r²SCAN run on ScBiO3 (P2_1/c, monoclinic), (100) slab, film 13.0 angstroms in thickness finished: surface energy = 0.5 J/m²
sX-LDA run on Na2ZrTeO6 (R-3, rhombohedral), (11-20) slab, film 5.5 angstroms in thickness finished: ionization energy = 7.3 eV